Ni3TaSi2 (space group C2/m) by HSE06 => calculated band gap 0.0 eV
InBN2 (space group P-6m2) by BEEF-vdW (remark: doubtful: it relaxed to a cell whose proportions differ from the given one's by over 8%) => volume 17 Å³/atom